compound; symmetry; case; functional; result
rhombohedral zinc hexafluorosilicate (ZnSiF6); R-3; at a temperature of 300 K; r2SCAN; "lattice thermal conductivity within one 100 nm grain (a) 3.4 W/(m K); lattice thermal conductivity within one 100 nm grain (b) 3.4 W/(m K); lattice thermal conductivity within one 100 nm grain (c) 4.5 W/(m K)"
tetragonal ordered Ba0.5Sr0.5AgSF; P4mm; -; r2SCAN; "elastic constant (C11) 112 GPa; elastic constant (C12) 33.9 GPa; elastic constant (C13) 46.1 GPa; elastic constant (C33) 77.7 GPa; elastic constant (C44) 31.8 GPa; elastic constant (C66) 24.6 GPa"
HfW2O8; P213; -; r2SCAN; "energy above hull 40 meV/atom; cohesive energy 6.77 eV/atom; density 5.80 g/cm³; formation energy with spin-orbit coupling -2.667 eV/atom"
rhombohedral GdCuO2 (gadolinium copper oxide); R-3m; -; r2SCAN; "rms displacement along one axis at 298 K (Gd) 0.085 Å; rms displacement along one axis at 298 K (Cu) 0.113 Å; rms displacement along one axis at 298 K (O) 0.085 Å"
epsilon-silver vanadium oxide; -; electrons as charge carriers; HSE06 + spin-orbit coupling; "Seebeck coefficient at 900 K (doping 1e+18 per cm³) -718 μV/K; Seebeck coefficient at 900 K (doping 1e+19 per cm³) -520 μV/K; Seebeck coefficient at 900 K (doping 1e+20 per cm³) -321 μV/K; Seebeck coefficient at 900 K (doping 1e+21 per cm³) -119 μV/K"
tetragonal Zr3Al2 intermetallic; P42/mnm; -; r2SCAN; "mean on site force constant (Zr) 119 N/m; mean on site force constant (Al) 130 N/m"
rhombohedral SrNi12B6 (strontium nickel boride); R-3m; -; r2SCAN; "mean phonon frequency (Sr) 128 cm-1; mean phonon frequency (Ni) 223 cm-1; mean phonon frequency (B) 496 cm-1"
RbBS3; P21/c; -; r2SCAN; "rms displacement along one axis at 298 K (Rb) 0.181 Å; rms displacement along one axis at 298 K (B) 0.121 Å; rms displacement along one axis at 298 K (S) 0.135 Å"